{"compound": "melt-quenched amorphous HfO2–TiO2–Sc2O3 (41.4 mol% HfO2, 40.2 mol% TiO2, 18.3 mol% Sc2O3)", "method": "r²SCAN+rVV10", "remark": "a learned potential made the glass; this method failed its lab check; its conductivities tend to be low", "Allen-Feldman thermal conductivity at 600 K [W m-1 K-1]": 1.19}
{"compound": "melt-quenched amorphous Hf0.92Si0.08O1.56N0.3", "method": "r²SCAN+rVV10", "remark": "a learned potential made the glass; this method failed its lab check; its conductivities tend to be low", "Allen-Feldman thermal conductivity at 600 K [W m-1 K-1]": 0.963}
{"compound": "amorphous Ge22Se53Te25", "method": "r²SCAN+rVV10", "remark": "a learned potential made the glass; this method failed its lab check; its conductivities tend to be low", "Allen-Feldman thermal conductivity at 600 K [W m-1 K-1]": 0.128}
{"compound": "amorphous Si81P19 oxide", "method": "r²SCAN+rVV10", "remark": "a learned potential made the glass; this method failed its lab check; its conductivities tend to be low", "Allen-Feldman thermal conductivity at 600 K [W m-1 K-1]": 1.04}
{"compound": "melt-quenched amorphous MgO–Al2O3–HfO2 (47.9 mol% MgO, 22.7 mol% Al2O3, 29.4 mol% HfO2)", "method": "r²SCAN+rVV10", "remark": "a learned potential made the glass; this method failed its lab check; its conductivities tend to be low", "Allen-Feldman thermal conductivity at 600 K [W m-1 K-1]": 1.27}
{"compound": "melt-quenched amorphous SnO2-ZnO-In2O3 (molar ratio 56:29.7:14.3)", "method": "r²SCAN+rVV10", "remark": "a learned potential made the glass; this method failed its lab check; its conductivities tend to be low", "Allen-Feldman thermal conductivity at 600 K [W m-1 K-1]": 0.890}
{"compound": "melt-quenched amorphous As5Te50S45 (at.%)", "method": "r²SCAN+rVV10", "remark": "a learned potential made the glass; this method failed its lab check; its conductivities tend to be low", "Allen-Feldman thermal conductivity at 600 K [W m-1 K-1]": 0.140}
{"compound": "melt-quenched amorphous SiO2–P2O5 (90.1 mol% SiO2, 9.9 mol% P2O5)", "method": "r²SCAN+rVV10", "remark": "a learned potential made the glass; this method failed its lab check; its conductivities tend to be low", "Allen-Feldman thermal conductivity at 100 K [W m-1 K-1]": 0.433, "Allen-Feldman thermal conductivity at 150 K [W m-1 K-1]": 0.605, "Allen-Feldman thermal conductivity at 200 K [W m-1 K-1]": 0.726, "Allen-Feldman thermal conductivity at 250 K [W m-1 K-1]": 0.815, "Allen-Feldman thermal conductivity at 400 K [W m-1 K-1]": 0.976, "Allen-Feldman thermal conductivity at 500 K [W m-1 K-1]": 1.04}
{"compound": "melt-quenched amorphous Si0.82La0.12Al0.06O0.8N0.74", "method": "r²SCAN+rVV10", "remark": "a learned potential made the glass; this method failed its lab check; its conductivities tend to be low", "Allen-Feldman thermal conductivity at 600 K [W m-1 K-1]": 1.19}
{"compound": "melt-quenched amorphous HfO2–La2O3–Al2O3–BaO (51.4 mol% HfO2, 21.5 mol% La2O3, 17.4 mol% Al2O3, 9.7 mol% BaO)", "method": "r²SCAN+rVV10", "remark": "a learned potential made the glass; this method failed its lab check; its conductivities tend to be low", "Allen-Feldman thermal conductivity at 100 K [W m-1 K-1]": 0.372, "Allen-Feldman thermal conductivity at 150 K [W m-1 K-1]": 0.505, "Allen-Feldman thermal conductivity at 200 K [W m-1 K-1]": 0.603, "Allen-Feldman thermal conductivity at 250 K [W m-1 K-1]": 0.673, "Allen-Feldman thermal conductivity at 400 K [W m-1 K-1]": 0.783, "Allen-Feldman thermal conductivity at 500 K [W m-1 K-1]": 0.817}
{"compound": "melt-quenched amorphous Si0.94Ca0.06O0.28N1.11", "method": "r²SCAN+rVV10", "remark": "a learned potential made the glass; this method failed its lab check; its conductivities tend to be low", "Allen-Feldman thermal conductivity at 100 K [W m-1 K-1]": 0.472, "Allen-Feldman thermal conductivity at 150 K [W m-1 K-1]": 0.765, "Allen-Feldman thermal conductivity at 200 K [W m-1 K-1]": 0.992, "Allen-Feldman thermal conductivity at 250 K [W m-1 K-1]": 1.16, "Allen-Feldman thermal conductivity at 400 K [W m-1 K-1]": 1.47, "Allen-Feldman thermal conductivity at 500 K [W m-1 K-1]": 1.58}
{"compound": "melt-quenched amorphous TiO2-ZrO2 (molar ratio 78:22)", "method": "r²SCAN+rVV10", "remark": "a learned potential made the glass; this method failed its lab check; its conductivities tend to be low", "Allen-Feldman thermal conductivity at 600 K [W m-1 K-1]": 1.38}